indium zinc oxide (amorphous, 1 In per 3 Zn), O atom (bonded to 1 In and 3 Zn; 3.33 Å from the defect) at an O vacancy holding two H (charge +2; as one H on metal and a hydroxyl; the missing O was bonded to 2 In and 2 Zn; nearest metals Zn at 1.8 Å, Zn at 2.3 Å, In at 2.5 Å, In at 2.6 Å and Zn at 2.8 Å) by HSE06 on r2SCAN geometries (remark: such values missed their lab check; a learned potential made the glass) => ¹⁷O QCC (C_Q) -2.65 MHz
(100) LiF, reaction Li* + NMe3(g) → Li(NMe3)* at a top Li atom (originally bonded to 5 F), simulation cell with a 1.18 nm² cross-section parallel to the surface by RPBE//r2SCAN+rVV10 (remark: not checked against measurements) => energy change on ligand uptake 0.11 eV
aqueous conversion of [La(NH2OH)(H2O)7]³⁺ (dodecahedral, singlet, ligand bound by 1 O on N, protonated at amine N) to [La(NH2OH)(H2O)8]³⁺ (capped square antiprismatic, singlet, ligand bound by 1 O on NH, protonated at coordinated O on N), balanced by liquid water; ligand, in any protonation state: hydroxylamine by LC-ωPBE-D3(BJ)/SMD//B3LYP-D4 with no outer waters (remark: not checked against measurements) => standard ΔG at 25 °C 6.2 kJ/mol
non-crystalline In–Ga–Zn oxide with [In]:[Ga]:[Zn] = 5:1:3, O atom (bonded to 3 In; 3.87 Å from the defect) at an O vacancy holding two H (charge 0; as two H on metals; the missing O was bonded to 3 In and 1 Zn; nearest metals In at 2.0 Å, In at 2.5 Å, Zn at 2.5 Å, In at 2.7 Å and In at 2.8 Å) by r2SCAN (remark: not checked against measurements; a learned potential made the glass; includes a lasting rearrangement of the glass; with the core hole its sign may differ) => initial-state O 1s binding energy relative to the average for oxygen in the defect-free film -0.50 eV, defect-induced initial-state shift in the O 1s binding energy of the same atom 0.05 eV
OH-terminated amorphous HfO2 (6.7 OH nm⁻²), reaction O-H* + butanal → O-(butanal·H)*, supercell area 1.19 nm², p_gas = 10 Pa by transition-state theory on ωB97M-V//r2SCAN+rVV10 (remark: r2SCAN+rVV10 missed its lab check on sticking probabilities; includes a surface proton's move; one patch of a glass that a learned potential made; other bonds change too; the product can fall back, so it assumes a further step that takes 1 s; with estimated vibrations) => common logarithm of the net per-site reaction rate in s⁻¹ at 150 °C, competition from other reactions ignored -8.1, common logarithm of the net per-site reaction rate in s⁻¹ at 250 °C, competition from other reactions ignored -8.6, common logarithm of the net per-site reaction rate in s⁻¹ at 350 °C, competition from other reactions ignored -9.4, common logarithm of the net per-site reaction rate in s⁻¹ at 450 °C, competition from other reactions ignored -10.0
substitutional Sb at a Si dangling-bond site back-bonded to three N atoms near the SiO2/Si3N4 interface, distance from interface 1 into the amorphous Si3N4: 2.0 Å by r2SCAN (remark: one site in one model; one charge is only metastable; the glass itself may hold the carrier; the same calculation in HSE06 missed its lab check) => ε(0/-1) − E_VBM, a-Si3N4 3.63 eV
Ti(N(CH3)2)2Cl2 adsorbed on Al-terminated Al3Ti(110) by detailed balance with unit sticking on r2SCAN+rVV10//rev-vdW-DF2 (remark: the same calculation in rev-vdW-DF2 missed its lab check on binding energies) => log10 of the rate constant for desorption in s⁻¹ at 200 °C -1.9, log10 of the rate constant for desorption in s⁻¹ at 300 °C 2.2, log10 of the rate constant for desorption in s⁻¹ at 400 °C 5.0
gallium(III) nitride, interstitial Ni, charge +2, spin 1, about C3v symmetry, nucleus: Ga with 4 N at 1.91 to 2.01 Å and 1 Ni at 2.63 Å, 2.63 Å from the atom with the most spin, mean of 3 alike by r2SCAN on HSE06 geometries (remark: the isotropic part lacks core polarization; in a test radical the isotropic part was over 25% off the all-electron value) => isotropic hyperfine parameter a(⁶⁹Ga) -6.12 MHz, b(⁶⁹Ga) (axial hf term, A∥ = a + 2b) 0.83 MHz
indium zinc oxide (amorphous, 5 In per 1 Zn), Zn atom (bonded to 4 O; 2.60 Å from the defect) at an O vacancy (charge 0; the missing O was bonded to 1 In and 2 Zn; nearest metals In at 1.7 Å, Zn at 1.7 Å, Zn at 2.6 Å, In at 3.5 Å and In at 3.6 Å) by r2SCAN (remark: not checked against measurements; a learned potential made the glass; with the core hole its sign may differ) => initial-state Zn 1s binding energy relative to the average for zinc in the defect-free film 0.48 eV, defect-induced initial-state shift in the Zn 1s binding energy of the same atom 0.57 eV
(Ga, F)-codoped ZrO2 in the antipolar Pbca structure (12.5% cation and 6.25% anion substitution, respectively), fully relaxed, single Zr28Ga4O60F4 SQS by PBEsol (remark: not checked against measurements) => energy relative to the polar orthorhombic Pca2_1 phase 11.5 meV per formula unit
rock salt ZnO with Ca on 50% of the cation sites, stress-free, one quasi-random Zn24Ca24O48 cell by r2SCAN+rVV10 => effective coordination number of Zn 5.2, mean bond distance of Zn to its bonded neighbours 2.144 Å, effective coordination number of Ca 5.9, mean bond distance of Ca to its bonded neighbours 2.322 Å, effective coordination number of O 5.3, mean bond distance of O to its bonded neighbours 2.220 Å
Al(CH3CH(CH2)CH3)(CH2CHCH2) adsorbate on CoAl(110) with mixed Al/Co termination by r2SCAN+rVV10//rev-vdW-DF2 (remark: the same calculation in rev-vdW-DF2 missed its lab check; the slab's lower magnetic state isn't used) => energy of formation from Al(s), CH4(g) and H2(g) 3.40 eV